First-principles data

According to PET-MAD-S 1.6 (machine-learned potential), a neutral Nb vacancy in NbPtPd4 (space group Cmmm) (36-atom cell, from the pure elements) has a formation energy E_f of 2.89 eV.
According to DFT (r2SCAN), a neutral S vacancy (next to 2 Cd, 1 Mg and 1 Zn) in MgCdZnS3 (space group Cm) (36-atom cell, from the pure elements) has a formation energy E_f of 3.28 eV.
At the hybrid DFT (HSE06) level, V_Cu (q = 0) in AgCuIn4 (space group Fmmm, #69) (24-site supercell, all Δμ = 0 relative to the elemental phases) (remark: doubtful: it includes the strain energy of another functional's geometry) shows a formation energy E_f of 0.48 eV.
At the DFT (PBEsol) level, a neutral Ni vacancy (site 1 of 2) in D022 MoNi3 (space group I4/mmm) (36-atom cell, Mo-rich) shows a formation energy E_f of 1.71 eV.
At the DFT (PBEsol) level, a neutral Sb vacancy (5-fold site) in Sr2MgPd4Sb3 (space group P-4m2) (30-atom cell, from the pure elements) shows a formation energy E_f of 2.99 eV.
According to DFT (r2SCAN), a neutral Se vacancy (site 1 of 6) in Ge8SSe6Te (space group P1) (32-atom cell, from the pure elements) (remark: doubtful: it relaxed to a cell whose proportions differ from the given one's by over 8%) has a formation energy E_f of 1.88 eV.
According to r²SCAN+D3(BJ)+SOC, a neutral Se vacancy in NbSnS2Se2 (space group P-3m1) (24-atom cell, from the pure elements) has a formation energy E_f of 2.25 eV.
According to DFT (r2SCAN), V_P (q = 0) in BaPdP (space group P213, #198) (24-site supercell, all Δμ = 0 relative to the elemental phases) has a formation energy E_f of 2.87 eV.
At the r²SCAN+rVV10 level, V_Ni (q = 0) (next to 5 Cu and 3 Ni) in Sc2Ni5Cu5 (space group Pmmm, #47) (24-site supercell, all Δμ = 0 relative to the elemental phases) shows a formation energy E_f of 1.40 eV.
At the DFT (r2SCAN) level, Ge_i (q = 0) in CoNiGe4 (space group Fmmm, #69) (24-site supercell, all Δμ = 0 relative to the elemental phases) shows a formation energy E_f of 3.52 eV.
At the DFT (r2SCAN) level, V_Cu (q = 0) in Hf2Cu2Ga (space group P4/mbm, #127) (30-site supercell, all Δμ = 0 relative to the elemental phases) shows a formation energy E_f of 1.24 eV.
At the hybrid DFT (HSE06) level, V_Ti (q = 0) in TiIn3 (space group I4/mmm, #139) (Ti-rich environment, 36 atoms per supercell) (remark: doubtful: it includes the strain energy of another functional's geometry) shows a formation energy E_f of 0.85 eV.
At the DFT (r2SCAN) level, a neutral Nb vacancy (site 3 of 5) in Nb11W (space group Immm) (36-atom cell, Nb-rich) shows a formation energy E_f of 3.45 eV.
According to rVV10, a neutral Se vacancy (site 2 of 6) in In2Ga2Se3Te (space group Pm) (32-atom cell, from the pure elements) has a formation energy E_f of 2.17 eV.
At the PET-MAD-S 1.6 (machine-learned potential) level, V_Au (q = 0) (site 3 of 3) in ordered SrAu2In0.5Ga1.5 (space group P-4m2, #115) (30-site supercell, all Δμ = 0 relative to the elemental phases) shows a formation energy E_f of 1.31 eV.
At the DFT (r2SCAN) level, V_Y (q = 0) in YCu6Ge2 (space group P4/mmm, #123) (36-site supercell, all Δμ = 0 relative to the elemental phases) shows a formation energy E_f of 3.97 eV.
At the MS0 level, As_Sb (q = 0) in ordered InAs0.75Sb0.25 (space group P1, #1) (32-site supercell, all Δμ = 0 relative to the elemental phases) (remark: doubtful: it includes the strain energy of another functional's geometry) shows a formation energy E_f of -0.30 eV.
According to hybrid DFT (HSE06), a neutral Mg-on-Sn antisite in Mg2Au4Sn (space group C2/m) (42-atom cell, from the pure elements) (remark: doubtful: it includes the strain energy of another functional's geometry) has a formation energy E_f of -1.16 eV.
At the hybrid DFT (HSE06) level, a neutral Mn vacancy in Mn2Cr3FeO8 (space group R-3m) (28-atom cell, from the pure elements) (remark: doubtful: it includes the strain energy of another functional's geometry) shows a formation energy E_f of 6.59 eV.
According to DFT (PBEsol), a neutral Zn vacancy in RhZn2Ga (space group P4/mmm) (32-atom cell, from the pure elements) (remark: doubtful) has a formation energy E_f of 0.50 eV.
According to BEEF-vdW, V_F (q = 0) in FrOsF6 (space group R-3, #148) (24-site supercell, all Δμ = 0 relative to the elemental phases) (remark: doubtful: it includes the strain energy of another functional's geometry) has a formation energy E_f of 3.96 eV.
At the hybrid DFT (HSE06) level, V_Rh (q = 0) in Nb6MnRh (space group Pm-3, #200) (32-site supercell, all Δμ = 0 relative to the elemental phases) (remark: doubtful: it includes the strain energy of another functional's geometry) shows a formation energy E_f of 5.40 eV.
At the vdW-DF-C09 level, Se_i (q = 0) in ordered Hf0.25Zr0.75S1.5Se0.5 (space group P1, #1) (24-site supercell, all Δμ = 0 relative to the elemental phases) (remark: doubtful: it includes the strain energy of another functional's geometry) shows a formation energy E_f of 1.28 eV.
According to SevenNet-0 (machine-learned potential), v_V (q = 0) in TaNb2VN4 (space group P-6m2, #187) (32-site supercell, all Δμ = 0 relative to the elemental phases) has a formation energy E_f of 2.47 eV.
According to DFT (r2SCAN), V_As (q = 0) (next to 1 Al and 3 In) in In2AlAs3 (space group P21, #4) (48-site supercell, all Δμ = 0 relative to the elemental phases) has a formation energy E_f of 3.22 eV.
At the DFT (PBEsol) level, V_Sb (q = 0) in Al3PAsSb (space group C2221, #20) (24-site supercell, all Δμ = 0 relative to the elemental phases) (remark: doubtful: it relaxed to a cell whose proportions differ from the given one's by over 8%) shows a formation energy E_f of 3.13 eV.
At the r²SCAN+rVV10 level, As_i (q = 0) in Rb2As3 (space group Fmmm, #69) (As-rich environment, 30 atoms per supercell) (remark: doubtful: it includes the strain energy of another functional's geometry) shows a formation energy E_f of 1.07 eV.
According to DFT (r2SCAN), a neutral O vacancy (site 3 of 4) in ScAgP2O7 (space group C2) (33-atom cell, from the pure elements) (remark: doubtful: it includes the strain energy of another functional's geometry) has a formation energy E_f of 4.76 eV.
According to hybrid DFT (HSE06), V_Cu (q = 0) in TaCuAl6 (space group P4/mmm, #123) (32-site supercell, all Δμ = 0 relative to the elemental phases) (remark: doubtful: it includes the strain energy of another functional's geometry) has a formation energy E_f of 1.01 eV.
According to r²SCAN+D3(BJ), a neutral Au vacancy in NaAuS (space group P63/mmc) (24-atom cell, from the pure elements) (remark: doubtful: it includes the strain energy of another functional's geometry) has a formation energy E_f of -0.32 eV.
At the r²SCAN+rVV10 level, a neutral Cu-on-Hf antisite in Hf2FeCu (space group Fm-3m) (32-atom cell, from the pure elements) (remark: doubtful: it includes the strain energy of another functional's geometry) shows a formation energy E_f of 1.47 eV.
At the HISS level, Zr_i (q = 0) in zirconium (space group Fm-3m, #225) (27-site supercell, all Δμ = 0 relative to the elemental phases) (remark: doubtful: it includes the strain energy of another functional's geometry) shows a formation energy E_f of 4.58 eV.